First-principles data

DFT-r2SCAN gives the dilute limit of In doping in ZrTa2N (space group P4/nmm) a heat of solution of In of 0.78 eV, a heat of solution of In at saturation of 1.06 eV and a change of volume by one atom of In of 2.7 Å³.
DFT-r2SCAN gives a dilute In solute in V8C7 (space group P4332) a heat of solution of In of 4.21 eV, a heat of solution of In at saturation of 4.21 eV and a change of volume by one atom of In of 6.5 Å³.
DFT-r2SCAN gives a dilute In solute in Fe5Ir4 (space group I4/mmm) a heat of solution of In of 0.31 eV, a heat of solution of In at saturation of 0.59 eV and a change of volume by one atom of In of 5.4 Å³.
DFT-r2SCAN gives the dilute limit of In doping in MnCoGe4 (space group I4/m) a heat of solution of In of 0.07 eV, a heat of solution of In at saturation of 0.07 eV and a change of volume by one atom of In of 7.1 Å³.